| formula | space group | case | functional | result |
|---|---|---|---|---|
| Ta6S11Br | P31m, trigonal | intermediate pair | r²SCAN+D3(BJ) | D(E) averaged from about 0.4 eV below to about 0.4 eV above EF 0.513 states/eV per atom |
| Co6NiPd | Pmm2 | - | EAM (force field) | cell volume per atom 11.6 A^3/atom |
| Ba2SrCaTi4O12 | I4mm | - | r²SCAN | cell volume per atom 12.3 A^3/atom |
| VTiCN | R3m | - | optPBE-vdW | D(E) averaged from about 0.4 eV below to about 0.4 eV above EF 0.527 states/eV per atom |